First-principles data

wurtzite AlN (space group No. 186), substitutional tungsten impurity at the aluminum site, charge 0, spin 3/2, about Cs symmetry, nucleus: Al with 4 N at 1.88 to 1.89 Å, 3.23 Å from the atom with the most spin by PBEsol on HSE06 geometries (remark: the ground state is unsure; the isotropic part lacks core polarization) => ²⁷Al isotropic hyperfine coupling constant 16.4 MHz, ²⁷Al anisotropic hyperfine constant b (A∥ = a + 2b) 1.12 MHz